According to HSE06 + transition-state theory with r²SCAN prefactors, interstitial H in amorphous Ga-Zn oxide (Ga:Zn = 1:2) (156-atom sample no. 3) (remark: a learned potential made the glass; the activation energy is too high, to judge by measurements) has a log10 of the diffusivity's Arrhenius prefactor in cm²/s (charge +1, 100 to 400 °C) of -1.3.